HSE06 predicts that TaZrCa$_2$O$_6$ (space group Fm$\bar{3}$m) has a density of states within about 0.2 eV of the Fermi energy of 0.178 states/eV per atom.
HSE06 predicts that Sr2Ca3Ir2 (space group C2/m) has a density of states within about 0.2 eV of the Fermi energy of 0.408 states/eV per atom, an isotropic shear modulus μ (Hill approximation) of 17.58 GPa, a Young's modulus (Voigt–Reuss–Hill average) of 45.05 GPa, a Poisson's ratio ν$_H$ in the Hill approximation of 0.281, a longitudinal wave velocity of the polycrystalline aggregate of 3.261 km s⁻¹ and a speed of sound (shear waves, polycrystal) of 1.798 km s⁻¹.
PBEsol predicts that V$_2$Ti$_3$N$_4$ (space group C2/m) (under 4 GPa) has a density of states within about 0.2 eV of the Fermi energy of 0.301 states/eV per atom.
LDA predicts that Hg$_3$Cd$_2$S$_2$Te$_3$ (space group Imm2) (under 4.5 GPa) has a density of states within about 0.2 eV of the Fermi energy of 0.354 states/eV per atom.
r²SCAN gives AgRh$_8$ (space group I4/mmm) (with the lattice vectors of Pt$_8$Ag) a density of states within about 0.2 eV of the Fermi energy of 1.505 states/eV per atom.
LDA predicts that NiV$_6$Ge (space group Pm$\bar{3}$) has a density of states within about 0.2 eV of the Fermi energy of 1.778 states/eV per atom and a maximum atom-resolved spin moment of 0.000 Bohr magnetons.
r²SCAN predicts that Pd$_3$Cr (space group I4/mmm) has a density of states within about 0.2 eV of the Fermi energy of 1.243 states/eV per atom, a spin polarization near the Fermi level of 67.74 % and a maximum atom-resolved spin moment of 3.516 Bohr magnetons.
r²SCAN predicts that Pt$_2$IrSi$_4$ (space group C2/m) (with the lattice vectors of IrPt$_2$Ge$_4$) has a density of states within about 0.2 eV of the Fermi energy of 0.250 states/eV per atom.